Calculated properties

Formula, Case, Method, Remark, Result
gas-phase reaction CoCp(CO) + SiH3OH → CoH(OSiH3)Cp(CO), "second reactant: a molecular model of a lone silanol, in its smallest model; surface modeled: silica", transition-state theory with Eckart tunneling on PBE0-D3(BJ)//ωB97X-D3(BJ), "not checked against measurements; needs a change of spin, so may be far slower", log10 of the singlet-channel high-pressure limiting rate coefficient in cm³ molecule⁻¹ s⁻¹ at 100 °C -29.4; log10 of the singlet-channel high-pressure limiting rate coefficient in cm³ molecule⁻¹ s⁻¹ at 200 °C -26.5; log10 of the singlet-channel high-pressure limiting rate coefficient in cm³ molecule⁻¹ s⁻¹ at 300 °C -24.6; log10 of the singlet-channel high-pressure limiting rate coefficient in cm³ molecule⁻¹ s⁻¹ at 400 °C -23.3
gas-phase ligand exchange Co(acac)2 + BH3 → CoH(acac) + BH2OC(CH3)(CHC(CH3)(O)), acac: acetylacetonate, transition-state theory with Eckart tunneling on ωB97M-V//ωB97X-D3(BJ), not checked against measurements, log10 of the bimolecular rate constant in cm³/(molecule·s) at 100 °C (high-pressure limit) -17.1; log10 of the bimolecular rate constant in cm³/(molecule·s) at 200 °C (high-pressure limit) -16.3; log10 of the bimolecular rate constant in cm³/(molecule·s) at 300 °C (high-pressure limit) -15.8; log10 of the bimolecular rate constant in cm³/(molecule·s) at 400 °C (high-pressure limit) -15.4